Crystal & Symmetry & System & Functional & Mixing energy [meV/atom] & Interaction parameter [eV per shared site] & Density [g/cm³] & Volume above Vegard's law [%] \\
\hline
CaV0.75Al1.25O4 & Pnma & random alloy & r2SCAN+U & 12.2 & 0.182 & 4.23 & 0.2 \\